Relaxed structures from a DFT study of these cases:
- (1,3-cyclohexadiene)(p-cymene)ruthenium adsorbed on bare Co(0001)
- the reaction Ru(cymene)(chd) → Ru(cymene)* + chd* (Ru(cymene)(chd) = (1,3-cyclohexadiene)(p-cymene)ruthenium) on bare Co(0001)

They can include metastable forms and reference structures, such as a clean host or a free molecule. Learned potentials proposed many of the starting structures, and made any amorphous part.

A slab (C16Co112H22Ru, net moment 200.6 μB), relaxed in r2SCAN+rVV10 with the first 56 atoms held:
151
Lattice="13.0347 0 0 -6.5174 11.2884 0 0 0 27.5" pbc="T T F"
Co 3.724 0.538 6
Co 10.242 0.538 6
Co -0.466 1.344 6
Co 6.052 1.344 6
Co 1.862 2.15 6
Co 8.38 2.15 6
Co 4.19 2.956 6
Co 10.707 2.956 6
Co 0 3.763 6
Co 6.517 3.763 6
Co 2.328 4.569 6
Co 8.845 4.569 6
Co -1.862 5.375 6
Co 4.655 5.375 6
Co 0.466 6.182 6
Co 6.983 6.182 6
Co -3.724 6.988 6
Co 2.793 6.988 6
Co -1.397 7.794 6
Co 5.121 7.794 6
Co 0.931 8.601 6
Co 7.448 8.601 6
Co -3.259 9.407 6
Co 3.259 9.407 6
Co -0.931 10.213 6
Co 5.586 10.213 6
Co -5.121 11.02 6
Co 1.397 11.02 6
Co 5.121 0.269 8.001
Co 11.638 0.269 8.001
Co 0.931 1.075 8.001
Co 7.448 1.075 8.001
Co 3.259 1.881 8.001
Co 9.776 1.881 8.001
Co -0.931 2.688 8.001
Co 5.586 2.688 8.001
Co 1.397 3.494 8.001
Co 7.914 3.494 8.001
Co 3.724 4.3 8.001
Co 10.242 4.3 8.001
Co -0.466 5.107 8.001
Co 6.052 5.107 8.001
Co 1.862 5.913 8.001
Co 8.38 5.913 8.001
Co -2.328 6.719 8.001
Co 4.19 6.719 8.001
Co 0 7.526 8.001
Co 6.517 7.526 8.001
Co -4.19 8.332 8.001
Co 2.328 8.332 8.001
Co -1.862 9.138 8.001
Co 4.655 9.138 8.001
Co 0.466 9.945 8.001
Co 6.983 9.945 8.001
Co -3.724 10.751 8.001
Co 2.793 10.751 8.001
Co 3.729 0.531 10.047
Co 4.197 2.957 10.046
Co 2.791 6.986 10.045
Co 0.931 8.598 10.043
Co 10.242 0.531 10.073
Co 6.061 1.345 10.053
Co -0.437 1.38 10.111
Co 1.862 2.139 10.086
Co 8.393 2.153 10.063
Co 10.721 2.949 10.096
Co -0.011 3.758 10.091
Co 6.521 3.766 10.059
Co 2.317 4.555 10.056
Co 8.844 4.571 10.054
Co -1.867 5.379 10.058
Co 4.656 5.372 10.054
Co 0.46 6.178 10.053
Co 6.978 6.189 10.059
Co -3.732 6.993 10.059
Co -1.402 7.797 10.056
Co 5.119 7.795 10.062
Co 7.446 8.617 10.067
Co -3.265 9.408 10.055
Co 3.269 9.413 10.076
Co -0.93 10.212 10.051
Co 5.579 10.207 10.075
Co -5.138 11.044 10.098
Co 1.402 11.018 10.054
Co 3.308 1.875 11.948
Co 5.135 0.266 11.971
Co 11.664 0.276 11.975
Co 7.444 1.064 11.971
Co 9.771 1.847 12.021
Co 5.595 2.688 11.981
Co 1.385 3.462 12.002
Co 7.907 3.488 11.973
Co 3.724 4.301 11.968
Co 10.217 4.328 11.977
Co -0.469 5.133 11.982
Co 6.052 5.11 11.988
Co 1.873 5.91 11.964
Co 8.367 5.924 11.978
Co -2.332 6.736 11.977
Co 4.187 6.703 11.969
Co -0.002 7.528 11.972
Co 6.516 7.524 11.986
Co -4.198 8.333 11.986
Co 2.319 8.325 11.958
Co -1.861 9.135 11.982
Co 0.453 9.939 11.958
Co 6.966 9.945 12.029
Co -3.713 10.739 11.971
Co 2.769 10.74 12.047
Co 4.664 9.098 12.063
Co 0.958 1.053 12.184
Co -1.006 2.703 12.151
C 1.112 2.333 13.952
C -0.057 3.212 13.957
H -2.469 4.522 14.098
Ru 4.333 10.614 14.077
H 2.077 2.796 14.174
H 0.13 4.268 14.169
H 1.821 9.119 14.24
C 0.986 0.946 14.316
H 8.936 2.496 14.325
C -1.349 2.704 14.343
H 3.128 0.588 14.4
H 3.974 7.779 14.568
H -4.379 10.449 14.729
C 2.203 0.243 14.872
C -0.262 0.549 14.938
C 10.669 3.722 14.861
C 2.641 9.492 14.851
C 11.659 1.396 14.971
C 9.284 3.148 15.136
C 3.818 8.73 15.065
H 8.353 0.165 15.182
H 8.559 3.959 15.239
C 2.637 10.778 15.471
H 6.374 11.09 15.708
H 10.944 1.283 15.773
H 2.285 0.435 15.95
H -0.919 4.962 15.945
H 5.792 8.893 15.862
C 4.81 9.36 15.854
H 9.266 2.568 16.063
C -1.844 4.415 16.127
H -2.587 5.124 16.497
H -1.657 3.676 16.912
C 3.09 10.856 16.915
C 4.429 10.127 17.101
H 9.682 0.607 17.244
H 5.22 10.841 17.353
H 2.313 10.406 17.544
H 4.384 9.433 17.948

A slab (C16Co112H22Ru, net moment 200.4 μB), relaxed in r2SCAN+rVV10 with the first 56 atoms held:
151
Lattice="13.0347 0 0 -6.5174 11.2884 0 0 0 27.5" pbc="T T F"
Co 3.724 0.538 6
Co 10.242 0.538 6
Co -0.466 1.344 6
Co 6.052 1.344 6
Co 1.862 2.15 6
Co 8.38 2.15 6
Co 4.19 2.956 6
Co 10.707 2.956 6
Co 0 3.763 6
Co 6.517 3.763 6
Co 2.328 4.569 6
Co 8.845 4.569 6
Co -1.862 5.375 6
Co 4.655 5.375 6
Co 0.466 6.182 6
Co 6.983 6.182 6
Co -3.724 6.988 6
Co 2.793 6.988 6
Co -1.397 7.794 6
Co 5.121 7.794 6
Co 0.931 8.601 6
Co 7.448 8.601 6
Co -3.259 9.407 6
Co 3.259 9.407 6
Co -0.931 10.213 6
Co 5.586 10.213 6
Co -5.121 11.02 6
Co 1.397 11.02 6
Co 5.121 0.269 8.001
Co 11.638 0.269 8.001
Co 0.931 1.075 8.001
Co 7.448 1.075 8.001
Co 3.259 1.881 8.001
Co 9.776 1.881 8.001
Co -0.931 2.688 8.001
Co 5.586 2.688 8.001
Co 1.397 3.494 8.001
Co 7.914 3.494 8.001
Co 3.724 4.3 8.001
Co 10.242 4.3 8.001
Co -0.466 5.107 8.001
Co 6.052 5.107 8.001
Co 1.862 5.913 8.001
Co 8.38 5.913 8.001
Co -2.328 6.719 8.001
Co 4.19 6.719 8.001
Co 0 7.526 8.001
Co 6.517 7.526 8.001
Co -4.19 8.332 8.001
Co 2.328 8.332 8.001
Co -1.862 9.138 8.001
Co 4.655 9.138 8.001
Co 0.466 9.945 8.001
Co 6.983 9.945 8.001
Co -3.724 10.751 8.001
Co 2.793 10.751 8.001
Co 3.724 0.534 10.047
Co -0.463 1.34 10.046
Co 0.006 3.766 10.047
Co 10.237 0.539 10.055
Co 6.056 1.367 10.111
Co 1.871 2.148 10.055
Co 8.372 2.148 10.097
Co 4.197 2.962 10.121
Co 10.705 2.953 10.057
Co 6.515 3.752 10.107
Co 2.337 4.571 10.061
Co 8.838 4.562 10.057
Co -1.862 5.372 10.056
Co 4.655 5.375 10.067
Co 0.464 6.186 10.057
Co 6.973 6.176 10.062
Co -3.726 6.98 10.054
Co 2.789 6.994 10.062
Co -1.396 7.794 10.059
Co 5.119 7.799 10.058
Co 0.926 8.609 10.062
Co 7.448 8.596 10.06
Co -3.257 9.397 10.052
Co 3.252 9.41 10.058
Co -0.934 10.222 10.058
Co 5.583 10.209 10.056
Co -5.125 11.013 10.055
Co 1.384 11.038 10.07
Co 5.127 0.261 11.971
Co 11.64 0.259 11.968
Co 0.925 1.063 11.973
Co 3.248 1.802 12.003
Co 9.784 1.857 11.99
Co -0.91 2.679 11.953
Co 1.399 3.487 11.962
Co 10.249 4.293 11.965
Co 3.708 4.354 12.045
Co -0.457 5.11 11.977
Co 6.055 5.119 12.011
Co 1.854 5.929 11.978
Co 8.382 5.919 11.969
Co -2.322 6.72 11.974
Co 4.186 6.75 11.975
Co -0.002 7.531 11.988
Co 6.512 7.535 11.983
Co -4.191 8.323 11.979
Co 2.318 8.342 11.99
Co -1.86 9.133 11.984
Co 4.651 9.147 11.99
Co 6.977 9.938 11.988
Co 0.468 9.96 11.985
Co -3.744 10.707 11.961
Co 2.78 10.743 11.973
Co 7.441 1.108 12.095
Co 7.919 3.521 12.055
Co 5.584 2.702 12.211
H 3.461 1.653 13.83
C 4.507 2.101 13.773
C 4.556 3.552 13.795
H 3.517 4.055 13.779
H 10.461 3.924 14
H 10.16 1.474 14.156
H 9.182 6.125 14.162
Ru 7.213 2.88 14.453
C 9.64 3.532 14.614
H 5.734 0.514 14.667
C 9.502 2.131 14.732
C 5.494 1.575 14.776
C 5.451 4.013 14.888
H 5.628 5.09 14.893
H 2.18 10.849 14.903
C 9.123 5.914 15.249
C 8.882 4.433 15.378
H -1.74 5.708 15.367
H 7.048 6.553 15.395
H -2.341 7.342 15.649
H 8.234 7.838 15.575
C 8.598 1.562 15.657
C 8.508 0.082 15.845
C -2.544 6.284 15.831
C 8.024 6.795 15.82
C 4.884 1.941 16.138
H 3.867 1.53 16.198
C 4.867 3.481 16.21
H 1.004 11.078 16.207
H 3.847 3.865 16.338
C 8.005 3.86 16.328
C 7.911 2.467 16.515
H 2.732 11.034 16.575
H -2.52 6.105 16.91
H 7.964 6.717 16.91
H 5.434 1.492 16.966
H 7.415 4.514 16.955
H 5.436 3.847 17.067
H 7.277 2.077 17.298

A slab (C16Co112H22Ru, net moment 200.3 μB), relaxed in r2SCAN+rVV10 with the first 56 atoms held:
151
Lattice="13.0347 0 0 -6.5174 11.2884 0 0 0 27.5" pbc="T T F"
Co 3.724 0.538 6
Co 10.242 0.538 6
Co -0.466 1.344 6
Co 6.052 1.344 6
Co 1.862 2.15 6
Co 8.38 2.15 6
Co 4.19 2.956 6
Co 10.707 2.956 6
Co 0 3.763 6
Co 6.517 3.763 6
Co 2.328 4.569 6
Co 8.845 4.569 6
Co -1.862 5.375 6
Co 4.655 5.375 6
Co 0.466 6.182 6
Co 6.983 6.182 6
Co -3.724 6.988 6
Co 2.793 6.988 6
Co -1.397 7.794 6
Co 5.121 7.794 6
Co 0.931 8.601 6
Co 7.448 8.601 6
Co -3.259 9.407 6
Co 3.259 9.407 6
Co -0.931 10.213 6
Co 5.586 10.213 6
Co -5.121 11.02 6
Co 1.397 11.02 6
Co 5.121 0.269 8.001
Co 11.638 0.269 8.001
Co 0.931 1.075 8.001
Co 7.448 1.075 8.001
Co 3.259 1.881 8.001
Co 9.776 1.881 8.001
Co -0.931 2.688 8.001
Co 5.586 2.688 8.001
Co 1.397 3.494 8.001
Co 7.914 3.494 8.001
Co 3.724 4.3 8.001
Co 10.242 4.3 8.001
Co -0.466 5.107 8.001
Co 6.052 5.107 8.001
Co 1.862 5.913 8.001
Co 8.38 5.913 8.001
Co -2.328 6.719 8.001
Co 4.19 6.719 8.001
Co 0 7.526 8.001
Co 6.517 7.526 8.001
Co -4.19 8.332 8.001
Co 2.328 8.332 8.001
Co -1.862 9.138 8.001
Co 4.655 9.138 8.001
Co 0.466 9.945 8.001
Co 6.983 9.945 8.001
Co -3.724 10.751 8.001
Co 2.793 10.751 8.001
Co 3.722 0.535 10.06
Co 10.236 0.536 10.058
Co -0.469 1.345 10.057
Co 6.049 1.342 10.063
Co 1.861 2.15 10.06
Co 8.376 2.146 10.06
Co 4.187 2.955 10.062
Co 10.704 2.953 10.06
Co -0.002 3.762 10.061
Co 6.513 3.759 10.056
Co 2.325 4.568 10.063
Co 8.842 4.569 10.057
Co -1.863 5.372 10.057
Co 4.649 5.373 10.058
Co 0.464 6.18 10.063
Co 6.979 6.183 10.067
Co -3.73 6.992 10.073
Co 2.789 6.988 10.062
Co -1.395 7.792 10.057
Co 5.12 7.792 10.064
Co 0.929 8.6 10.065
Co 7.45 8.599 10.089
Co -3.263 9.402 10.071
Co 3.255 9.406 10.061
Co -0.932 10.214 10.058
Co 5.586 10.211 10.061
Co -5.125 11.018 10.067
Co 1.393 11.018 10.064
Co 5.122 0.269 11.987
Co 11.624 0.275 11.97
Co 0.926 1.087 11.978
Co 7.445 1.072 11.99
Co 3.259 1.883 11.985
Co 9.771 1.88 11.989
Co -0.935 2.69 11.983
Co 5.583 2.683 11.988
Co 1.394 3.499 11.987
Co 7.908 3.479 11.974
Co 3.717 4.297 11.99
Co 10.247 4.292 11.979
Co -0.464 5.103 11.987
Co 6.034 5.093 11.971
Co 1.86 5.912 11.992
Co 8.379 5.893 11.985
Co -2.313 6.714 11.973
Co 4.178 6.714 11.983
Co 0.006 7.524 11.989
Co 6.503 7.52 12.003
Co -4.172 8.334 12.03
Co 2.324 8.33 11.991
Co -1.843 9.138 11.975
Co 4.641 9.143 11.98
Co 0.469 9.944 11.99
Co 6.97 9.951 12
Co -3.718 10.756 11.984
Co 2.788 10.752 11.991
H 8.265 5.538 13.9
H 0.463 0.909 14.265
H -3.022 7.982 14.902
C -4.05 8.321 14.882
C -4.29 9.721 14.9
H -3.444 10.402 14.905
H 6.135 5.138 14.962
H -2.661 5.933 15.049
C 8.19 5.878 14.971
C 7.914 7.361 14.952
C 6.595 7.886 14.982
C 6.353 9.293 15.031
C -5.611 10.234 15.048
H 5.746 7.221 15.064
H 5.334 9.645 15.149
C 0.654 0.408 15.228
H 7.326 4 15.571
H 9.653 4.42 15.565
C 7.05 5.056 15.557
C 9.53 5.504 15.594
H 1.512 0.901 15.687
H -0.229 0.577 15.847
H 6.831 5.377 16.579
H 9.576 5.839 16.632
Ru 7.744 8.766 16.664
H -3.031 7.781 18.093
H 5.372 8.776 18.191
C -4.07 8.024 18.307
C 6.426 8.57 18.365
C -4.367 9.412 18.479
C 7.277 9.712 18.513
H -3.616 10.194 18.467
H -6.118 10.735 18.528
H 8.386 5.995 18.673
H 6.136 6.48 18.701
C 8.213 6.981 19.111
C 6.712 7.3 19.138
H 8.622 6.937 20.128
H 6.353 7.407 20.169

A slab (C16Co112H22Ru, net moment 200.3 μB), relaxed in r2SCAN+rVV10 with the first 56 atoms held:
151
Lattice="13.0347 0 0 -6.5174 11.2884 0 0 0 27.5" pbc="T T F"
Co 3.724 0.538 6
Co 10.242 0.538 6
Co -0.466 1.344 6
Co 6.052 1.344 6
Co 1.862 2.15 6
Co 8.38 2.15 6
Co 4.19 2.956 6
Co 10.707 2.956 6
Co 0 3.763 6
Co 6.517 3.763 6
Co 2.328 4.569 6
Co 8.845 4.569 6
Co -1.862 5.375 6
Co 4.655 5.375 6
Co 0.466 6.182 6
Co 6.983 6.182 6
Co -3.724 6.988 6
Co 2.793 6.988 6
Co -1.397 7.794 6
Co 5.121 7.794 6
Co 0.931 8.601 6
Co 7.448 8.601 6
Co -3.259 9.407 6
Co 3.259 9.407 6
Co -0.931 10.213 6
Co 5.586 10.213 6
Co -5.121 11.02 6
Co 1.397 11.02 6
Co 5.121 0.269 8.001
Co 11.638 0.269 8.001
Co 0.931 1.075 8.001
Co 7.448 1.075 8.001
Co 3.259 1.881 8.001
Co 9.776 1.881 8.001
Co -0.931 2.688 8.001
Co 5.586 2.688 8.001
Co 1.397 3.494 8.001
Co 7.914 3.494 8.001
Co 3.724 4.3 8.001
Co 10.242 4.3 8.001
Co -0.466 5.107 8.001
Co 6.052 5.107 8.001
Co 1.862 5.913 8.001
Co 8.38 5.913 8.001
Co -2.328 6.719 8.001
Co 4.19 6.719 8.001
Co 0 7.526 8.001
Co 6.517 7.526 8.001
Co -4.19 8.332 8.001
Co 2.328 8.332 8.001
Co -1.862 9.138 8.001
Co 4.655 9.138 8.001
Co 0.466 9.945 8.001
Co 6.983 9.945 8.001
Co -3.724 10.751 8.001
Co 2.793 10.751 8.001
Co 5.578 10.216 10.047
Co -5.125 11.023 10.045
Co 3.726 0.539 10.051
Co 10.232 0.547 10.06
Co 6.044 1.343 10.056
Co -0.471 1.352 10.056
Co 8.375 2.149 10.056
Co 1.865 2.151 10.056
Co 4.19 2.96 10.062
Co 10.703 2.962 10.117
Co 0 3.765 10.052
Co 6.524 3.761 10.057
Co 2.335 4.575 10.054
Co 8.86 4.576 10.111
Co -1.88 5.371 10.113
Co 4.663 5.378 10.057
Co 0.462 6.173 10.058
Co 7 6.176 10.067
Co -3.723 6.983 10.11
Co 2.793 6.99 10.061
Co -1.404 7.777 10.058
Co 5.121 7.794 10.054
Co 0.926 8.595 10.059
Co 7.452 8.598 10.06
Co -3.264 9.399 10.056
Co 3.254 9.405 10.058
Co -0.933 10.209 10.054
Co 1.392 11.013 10.06
Co 5.112 0.264 11.985
Co 11.629 0.276 11.963
Co 0.941 1.073 11.973
Co 7.413 1.051 11.969
Co 3.264 1.882 11.985
Co 9.711 1.862 12.027
Co -0.872 2.7 12.015
Co 5.581 2.685 11.985
Co 1.437 3.499 11.964
Co 7.897 3.493 11.982
Co 3.735 4.305 11.986
Co -0.453 5.111 11.988
Co 6.059 5.108 11.977
Co 1.871 5.917 11.983
Co 4.188 6.718 11.978
Co 0.001 7.524 11.975
Co 6.502 7.521 11.964
Co -4.203 8.341 12.01
Co 2.326 8.329 11.991
Co -1.851 9.136 11.954
Co 4.641 9.145 11.976
Co 0.463 9.934 11.99
Co 6.968 9.964 11.953
Co 2.783 10.743 11.979
Co -3.72 10.764 11.955
Co 8.392 5.901 12.089
Co -2.308 6.718 12.087
Co 10.225 4.307 12.213
C -1.734 3.525 13.747
H 9.753 1.979 13.846
H -0.99 2.644 13.779
C 9.912 3.108 13.809
H -4.5 8.922 13.896
H 6.43 7.621 14.013
H -2.061 8.965 14.333
Ru -3.17 5.913 14.475
C -4.065 8.175 14.585
H -0.52 5.089 14.674
C -1.487 4.585 14.769
H 8.117 3.787 14.856
C 9.205 3.894 14.866
C -2.682 8.24 14.855
H 6.225 5.316 14.982
H 4.777 6.308 15.15
C 6.597 7.448 15.096
H -0.074 7.684 15.234
C 8.083 7.335 15.292
C 5.815 6.202 15.473
H 6.576 9.597 15.454
H 4.998 8.815 15.581
C -2.11 7.401 15.827
C 6.062 8.697 15.799
H -1.047 2.973 16.146
C -1.684 3.867 16.117
C -0.651 7.484 16.14
C 9.855 3.487 16.202
C 8.664 6.508 16.278
H 9.727 2.409 16.364
H 5.811 6.038 16.555
C -2.994 6.573 16.577
H -0.284 6.562 16.59
H 8.036 5.828 16.839
H -0.463 8.301 16.844
H 6.189 8.619 16.883
H 9.363 3.981 17.043
H -1.365 4.484 16.958
H -2.597 5.964 17.375

A slab (C16Co112H22Ru, net moment 200.2 μB), relaxed in r2SCAN+rVV10 with the first 56 atoms held:
151
Lattice="13.0347 0 0 -6.5174 11.2884 0 0 0 27.5" pbc="T T F"
Co 3.724 0.538 6
Co 10.242 0.538 6
Co -0.466 1.344 6
Co 6.052 1.344 6
Co 1.862 2.15 6
Co 8.38 2.15 6
Co 4.19 2.956 6
Co 10.707 2.956 6
Co 0 3.763 6
Co 6.517 3.763 6
Co 2.328 4.569 6
Co 8.845 4.569 6
Co -1.862 5.375 6
Co 4.655 5.375 6
Co 0.466 6.182 6
Co 6.983 6.182 6
Co -3.724 6.988 6
Co 2.793 6.988 6
Co -1.397 7.794 6
Co 5.121 7.794 6
Co 0.931 8.601 6
Co 7.448 8.601 6
Co -3.259 9.407 6
Co 3.259 9.407 6
Co -0.931 10.213 6
Co 5.586 10.213 6
Co -5.121 11.02 6
Co 1.397 11.02 6
Co 5.121 0.269 8.001
Co 11.638 0.269 8.001
Co 0.931 1.075 8.001
Co 7.448 1.075 8.001
Co 3.259 1.881 8.001
Co 9.776 1.881 8.001
Co -0.931 2.688 8.001
Co 5.586 2.688 8.001
Co 1.397 3.494 8.001
Co 7.914 3.494 8.001
Co 3.724 4.3 8.001
Co 10.242 4.3 8.001
Co -0.466 5.107 8.001
Co 6.052 5.107 8.001
Co 1.862 5.913 8.001
Co 8.38 5.913 8.001
Co -2.328 6.719 8.001
Co 4.19 6.719 8.001
Co 0 7.526 8.001
Co 6.517 7.526 8.001
Co -4.19 8.332 8.001
Co 2.328 8.332 8.001
Co -1.862 9.138 8.001
Co 4.655 9.138 8.001
Co 0.466 9.945 8.001
Co 6.983 9.945 8.001
Co -3.724 10.751 8.001
Co 2.793 10.751 8.001
Co 3.72 0.541 10.063
Co 10.24 0.535 10.066
Co -0.47 1.344 10.061
Co 6.05 1.341 10.059
Co 8.378 2.144 10.064
Co 1.857 2.154 10.062
Co 4.19 2.961 10.059
Co 10.706 2.952 10.062
Co -0.004 3.762 10.063
Co 6.516 3.76 10.062
Co 2.325 4.57 10.064
Co 8.844 4.558 10.053
Co -1.866 5.38 10.063
Co 4.651 5.376 10.061
Co 0.461 6.182 10.06
Co 6.976 6.179 10.057
Co -3.727 6.98 10.062
Co 2.791 6.987 10.064
Co -1.402 7.806 10.088
Co 5.117 7.795 10.06
Co 0.932 8.599 10.063
Co 7.45 8.599 10.06
Co -3.263 9.407 10.101
Co 3.258 9.407 10.065
Co -0.942 10.201 10.08
Co 5.583 10.213 10.059
Co -5.121 11.019 10.062
Co 1.393 11.017 10.06
Co 5.134 0.283 11.974
Co 11.64 0.27 11.989
Co 0.925 1.082 11.984
Co 7.452 1.069 11.99
Co 3.255 1.912 11.977
Co 9.776 1.876 11.992
Co -0.934 2.689 11.992
Co 5.585 2.693 11.989
Co 1.393 3.499 11.992
Co 7.91 3.479 11.987
Co 3.723 4.309 11.991
Co 10.239 4.291 11.982
Co -0.466 5.102 11.982
Co 6.043 5.103 11.985
Co 1.863 5.913 11.988
Co 8.357 5.87 11.964
Co -2.326 6.71 11.994
Co 4.185 6.72 11.988
Co 0.011 7.524 11.987
Co 6.51 7.523 11.982
Co -4.202 8.279 12.004
Co 2.335 8.333 11.988
Co 4.658 9.137 11.99
Co 0.465 9.942 11.984
Co 6.982 9.946 11.976
Co 2.796 10.749 11.991
Co -3.724 10.803 12.009
Co -1.892 9.155 12.089
H -4.177 8.222 13.741
C -3.07 8.49 13.891
H -3.555 10.696 13.912
C -2.784 9.925 14.133
H -0.291 7.436 14.256
H 6.574 7.694 14.504
H 0.119 9.703 14.503
H 6.265 5.3 14.856
H -2.693 6.597 14.878
C -2.364 7.636 14.855
C -0.89 7.858 15.092
H 7.937 5.719 15.222
C -1.857 10.157 15.217
H 4.393 6.91 15.287
C -0.585 9.349 15.28
H 6.677 10.025 15.409
C 6.902 5.859 15.548
C 6.497 7.325 15.545
H -1.775 11.194 15.539
H 4.714 8.535 15.897
Ru -3.584 9.05 15.914
H -0.592 7.283 15.972
C 5.032 7.492 15.956
H -0.092 9.527 16.239
C 7.335 9.627 16.176
C 7.384 8.217 16.381
H 6.784 5.412 16.538
H 1.551 0.293 16.759
C -4.913 10.516 16.947
H 4.873 7.141 16.979
C 8.343 7.733 17.301
H 8.485 6.666 17.408
C -3.964 10.017 17.878
H 3.631 0.572 18.075
C -3.858 8.612 18.052
C -3.083 10.953 18.644
H -3.125 8.208 18.739
H -2.13 10.482 18.885
H -3.565 11.242 19.582

A slab (C16Co112H22Ru, net moment 200.3 μB), relaxed in r2SCAN+rVV10 with the first 56 atoms held:
151
Lattice="13.0347 0 0 -6.5174 11.2884 0 0 0 27.5" pbc="T T F"
Co 3.724 0.538 6
Co 10.242 0.538 6
Co -0.466 1.344 6
Co 6.052 1.344 6
Co 1.862 2.15 6
Co 8.38 2.15 6
Co 4.19 2.956 6
Co 10.707 2.956 6
Co 0 3.763 6
Co 6.517 3.763 6
Co 2.328 4.569 6
Co 8.845 4.569 6
Co -1.862 5.375 6
Co 4.655 5.375 6
Co 0.466 6.182 6
Co 6.983 6.182 6
Co -3.724 6.988 6
Co 2.793 6.988 6
Co -1.397 7.794 6
Co 5.121 7.794 6
Co 0.931 8.601 6
Co 7.448 8.601 6
Co -3.259 9.407 6
Co 3.259 9.407 6
Co -0.931 10.213 6
Co 5.586 10.213 6
Co -5.121 11.02 6
Co 1.397 11.02 6
Co 5.121 0.269 8.001
Co 11.638 0.269 8.001
Co 0.931 1.075 8.001
Co 7.448 1.075 8.001
Co 3.259 1.881 8.001
Co 9.776 1.881 8.001
Co -0.931 2.688 8.001
Co 5.586 2.688 8.001
Co 1.397 3.494 8.001
Co 7.914 3.494 8.001
Co 3.724 4.3 8.001
Co 10.242 4.3 8.001
Co -0.466 5.107 8.001
Co 6.052 5.107 8.001
Co 1.862 5.913 8.001
Co 8.38 5.913 8.001
Co -2.328 6.719 8.001
Co 4.19 6.719 8.001
Co 0 7.526 8.001
Co 6.517 7.526 8.001
Co -4.19 8.332 8.001
Co 2.328 8.332 8.001
Co -1.862 9.138 8.001
Co 4.655 9.138 8.001
Co 0.466 9.945 8.001
Co 6.983 9.945 8.001
Co -3.724 10.751 8.001
Co 2.793 10.751 8.001
Co 3.721 0.536 10.066
Co 10.239 0.532 10.066
Co -0.467 1.342 10.061
Co 6.05 1.342 10.065
Co 1.859 2.148 10.066
Co 8.374 2.149 10.066
Co 4.184 2.955 10.061
Co 10.705 2.953 10.057
Co -0.002 3.76 10.06
Co 6.514 3.763 10.061
Co 2.324 4.566 10.061
Co 8.841 4.568 10.061
Co -1.866 5.373 10.057
Co 4.651 5.374 10.063
Co 0.46 6.184 10.068
Co 6.978 6.182 10.062
Co -3.729 6.988 10.059
Co 2.792 6.986 10.058
Co -1.396 7.791 10.067
Co 5.118 7.793 10.063
Co 0.924 8.597 10.069
Co 7.444 8.6 10.065
Co -3.265 9.406 10.059
Co 3.256 9.41 10.065
Co -0.935 10.214 10.061
Co 5.586 10.211 10.062
Co -5.124 11.019 10.065
Co 1.395 11.019 10.073
Co 5.113 0.27 11.99
Co 11.646 0.267 11.984
Co 0.93 1.074 11.992
Co 7.442 1.077 11.996
Co 3.253 1.881 11.995
Co 9.784 1.88 11.975
Co -0.932 2.684 11.987
Co 5.574 2.692 11.977
Co 1.394 3.491 11.991
Co 7.911 3.501 11.986
Co 3.722 4.299 11.991
Co 10.243 4.302 11.979
Co -0.469 5.096 11.978
Co 6.045 5.11 11.985
Co 1.866 5.903 11.978
Co 8.374 5.917 11.983
Co -2.34 6.715 11.976
Co 4.188 6.719 11.989
Co -0.003 7.522 12.014
Co 6.515 7.525 11.991
Co -4.195 8.332 11.99
Co 2.337 8.329 11.976
Co -1.879 9.14 11.974
Co 4.661 9.136 11.987
Co 0.459 9.943 11.982
Co 6.981 9.943 11.992
Co -3.731 10.751 11.992
Co 2.795 10.752 12.009
H 0.46 7.464 14.031
H 8.192 3.327 14.162
H -1.025 8.148 14.758
H 9.875 1.031 14.921
C 8.884 0.604 15.038
C -0.089 7.634 14.979
H 2.679 7.626 15.139
C 7.751 1.464 15.172
C 7.909 2.951 15.162
C 2.236 10.493 15.246
C 6.468 0.85 15.292
H 5.58 1.47 15.347
H 3.138 9.895 15.261
H -0.32 6.645 15.381
H 6.985 3.452 15.451
C 0.973 9.88 15.515
C -0.162 10.741 15.502
H -1.141 10.329 15.721
H 8.711 3.261 15.834
C 0.817 8.423 15.922
C 2.148 7.703 16.095
H 1.98 6.687 16.455
H 2.795 8.217 16.809
H 0.312 8.443 16.896
Ru 7.815 0.227 16.97
H 3.712 10.795 18.256
H 9.562 1.924 18.448
C 2.687 11.017 18.546
C 8.855 1.117 18.608
H 5.586 0.314 18.704
C 7.461 1.361 18.741
H 7.05 2.363 18.69
C 6.661 0.172 18.793
H 2.242 9.016 19.155
H -0.013 9.415 19.393
C 2.069 10.032 19.518
C 0.566 10.3 19.671
H 2.58 10.099 20.488
H 0.309 10.513 20.717
